Calculated properties

Task: estimate the rev-vdW-DF2 result for the reaction Ir(C2H4)2(acac)* → Ir(CH3C(O)CC(CH3)O)(C2H4)2* + H* on Ir(111) precovered with 2.5 acac per nm² (1.61 nm² cell, acac: acetylacetonate) (remark: this method missed its lab check on clean surfaces' barriers; the barrier may be far too high, as the path may not begin at the reactant's lowest pose; it binds differently on the clean surface).
Answer: TS energy shift, covered minus clean surface, gas-referenced 2.11 eV